First-principles data

1. a-Si0.54Mg0.29La0.11K0.06O1.565: r2SCAN with HSE06's shift (remark: a learned potential made the glass) refractive index at 633 nm 1.606
2. a-In0.55Sn0.45O1.725: r2SCAN with HSE06's shift (remark: a learned potential made the glass) refractive index at 633 nm 2.094
3. a-Si–H (73 at.% Si and 27 at.% H, ρ = 1.936 g/cm³): r2SCAN with HSE06's shift (remark: a learned potential made the glass; this method failed a lab check: refractive index) refractive index at 633 nm 3.479
4. a-Zn0.72Mg0.28O: r2SCAN with HSE06's shift (remark: a learned potential made the glass) refractive index at 633 nm 1.957
5. a-Zn0.55In0.29Hf0.08Mg0.08O1.225: r2SCAN with HSE06's shift (remark: a learned potential made the glass) refractive index at 633 nm 2.060
6. a-In0.69Ge0.26Sn0.05O1.655: r2SCAN with HSE06's shift (remark: a learned potential made the glass) refractive index at 633 nm 2.020
7. a-Al0.59Si0.3La0.11O1.65: r2SCAN with HSE06's shift (remark: a learned potential made the glass) refractive index at 633 nm 1.670
8. amorphous Sn54Ga22In15Zn9 oxide: r2SCAN with HSE06's shift (remark: a learned potential made the glass) refractive index at 633 nm 2.058
9. a-Ga0.63Zn0.37O1.315: r2SCAN with HSE06's shift (remark: a learned potential made the glass) refractive index at 633 nm 1.914
10. a-In0.7Zn0.18Sn0.12O1.47: r2SCAN with HSE06's shift (remark: a learned potential made the glass) refractive index at 633 nm 2.140
11. a-In0.61Ga0.26Sn0.13O1.565: r2SCAN with HSE06's shift (remark: a learned potential made the glass) refractive index at 633 nm 2.070
12. a-Sn0.6Ga0.35In0.05O1.8: r2SCAN with HSE06's shift (remark: a learned potential made the glass) refractive index at 633 nm 2.048
13. a-In0.43Sn0.3Ge0.16Ga0.11O1.73: r2SCAN with HSE06's shift (remark: a learned potential made the glass) refractive index at 633 nm 2.060
14. a-Zn0.6Sn0.23In0.17O1.315: r2SCAN with HSE06's shift (remark: a learned potential made the glass) refractive index at 633 nm 2.102
15. a-In0.79Ga0.16Si0.05O1.525: r2SCAN with HSE06's shift (remark: a learned potential made the glass) refractive index at 633 nm 2.072
16. a-Si0.73C0.27 (ρ = 2.150 g/cm³): r2SCAN with HSE06's shift (remark: a learned potential made the glass; this method failed a lab check: refractive index) refractive index at 633 nm 3.575